DFT results

ZrInSn(001) surface [Cmcm], 4.2 Å film
functional: GGA-PBEsol
γ_surf: 1.19 J m⁻²

Au [R-3m], (0001) surface, 7.1 Å film
functional: HSE
remark: doubtful: it includes the strain energy of another functional's geometry
γ_surf: 0.80 J m⁻²
experiment: Au (Fm-3m): mean surface energy = 1.39 J/m² (at melting point)

Sc₃ZnAl₂(110) surface [P4/mmm], 9.3 Å film
functional: HISS
remark: doubtful: it includes the strain energy of another functional's geometry
γ_surf: 1.43 J m⁻²

Au₄Ag₃Al(110) surface [P4/mmm], 4.2 Å film
functional: EAM (force field)
γ_surf: 1.05 J m⁻²

Y3Sb2Se [P-3m1], (11-20) surface, 8.5 Å film
functional: HSE
remark: doubtful: it includes the strain energy of another functional's geometry
γ_surf: 1.02 J m⁻²

LaPd₈In₂(010) surface [P-1], 12.3 Å film
functional: r²SCAN
γ_surf: 1.31 J m⁻²

TiPtPdAu(100) surface [I-4m2], 7.9 Å film
functional: GGA-PBEsol
γ_surf: 2.23 J m⁻²

AlB2-type ZrB₂(10-11) surface, 6.5 Å film
functional: optB88-vdW
remark: doubtful: it includes the strain energy of another functional's geometry
γ_surf: 3.01 J m⁻²

MgLaNO [Pca21], (100) surface, 14.2 Å film
functional: HSE
γ_surf: 0.82 J m⁻²

Al₄CO₄(010) surface [Cmc2₁], 8.6 Å film
functional: r²SCAN
γ_surf: 2.75 J m⁻²

Fe2ZnAl [I-4m2], (100) surface, 3.6 Å film
functional: HSE
remark: doubtful: it includes the strain energy of another functional's geometry
γ_surf: 1.69 J m⁻²

Au₂AgInSb(11-20) surface [P3m1], 4.3 Å film
functional: r²SCAN
γ_surf: 0.56 J m⁻²

Tl2HgBr4 [C2/m], (100) surface, 11.8 Å film
functional: AM05
γ_surf: 0.10 J m⁻²

Fe₃Ni₂(001) surface [Pmna], 11.3 Å film
functional: HSE
remark: doubtful: it includes the strain energy of another functional's geometry
γ_surf: 1.76 J m⁻²

K₂LiScCl₆(100) surface [I4/m], 10.3 Å film
functional: HSE
γ_surf: 0.25 J m⁻²

Mg₄Rh₃Cu(100) surface [I4/mmm], 4.4 Å film
functional: r²SCAN
γ_surf: 1.45 J m⁻²